We ran r2SCAN+rVV10 shifted to the HSE06 gap on Bi2Te2Se (space group P21/m) and found that its photon energy at which the direct absorption coefficient reaches 10 μm⁻¹ is 1.29 eV. When CuAuSi2 (space group P2/m) is calculated with r2SCAN meta-GGA, the magnitude of the Au quadrupole coupling constant is 611 MHz and the position of the highest-frequency peak in the gold NQR spectrum is 306 MHz. We ran r2SCAN+rVV10 on recoil-free γ-ray resonance absorption by gold-197 in Sr4AuSb2 (space group R-3m) and found that its Au Mössbauer ΔEQ is -0.28 mm/s, its EFG tensor eigenvalue Vzz for Au is -2.66 ×10²¹ V/m² and its EFG asymmetry (Au) is 0.00. We ran r2SCAN with HSE06 band edges on Gd on the Ba site (Gd_Ba) in BaV8O21 (space group P-1) (under the most favorable growth conditions for the defect) (remark: further charges may be stable) and found that its defect formation energy E^f for a mid-gap Fermi level is 1.10 eV.